## Cs3PSeS2 in Cm
DFT-HSE06 results
ρ_calc: 3.650 g/cm^3
avg. NN distance rNN: 2.732 Å
average S nearest-neighbor distance: 2.093 Å
average Se nearest-neighbor distance: 2.297 Å

## ordered Sc1.5In0.5TiZnN in Fmmm
DFT (LDA) results
remark: doubtful: it includes the strain energy of another functional's geometry
Sc2TiZnN–In2TiZnN mixing energy (P4/mmm endmembers as reference): -15.08 meV atom⁻¹

## Hf2TiTe6 in R-3
BEEF-vdW results
DOS within ~0.4 eV of EF: 0.410 states/eV per atom

## Pb2SnSe2Te in P-3m1, I atom occupying a Te lattice site (I_Te), 1/4 substitution
DFT-r2SCAN results
lattice parameter a: 4.455 Å
c lattice constant: 10.75 Å
average distance from the impurity site to the 6 nearest atoms: 3.369 Å
relative change in volume per atom: 1.099 %

## Ag2GaAl4 in R-3m
r²SCAN+D3(BJ) results
remark: doubtful
DOS within ~0.2 eV of EF: 0.297 states/eV per atom

## ordered YGa1.5Al1.5 in R-3m
MS0 results
remark: doubtful: it includes the strain energy of another functional's geometry
formation enthalpy: -0.51 eV atom⁻¹

## HfCuAl5 in P4/mmm, neutral missing Hf atom (V_Hf), cell size N_atoms = 28
optB88-vdW results
DOS within ~0.4 eV of EF: 0.383 states/eV per atom

## L12 Mn3Ge in Pm-3m, Sn atom occupying a Mn lattice site (Sn_Mn), 1/24 substitution
DFT-HSE06 results
remark: doubtful
cell spin magnetic moment: 87.03 Bohr magnetons

## Sc4Ru3Ga(10-10) in R-3m, 6.5 Å slab
DFT-HSE06 results
computed electronic band gap: 0.00 eV

## La2SeS3 in Imm2
MACE-MPA-0+D3(BJ) (machine-learned potential) results
K0: 54 GPa

## ZrTiB4 in P6/mmm
r²SCAN+D3(BJ) results
cell volume per atom: 9.3 Å³ per atom

## KRb3Li4Te4 in I4mm
DFT-HSE06 results
ρ_calc: 3.619 g/cm^3
avg. NN distance rNN: 3.116 Å
lattice parameter a: 6.953 Å
c lattice constant: 15.82 Å
mean interatomic distance between rubidium and its 14 nearest neighbouring atoms: 3.895 Å
mean interatomic distance between potassium and its 14 nearest neighbouring atoms: 3.868 Å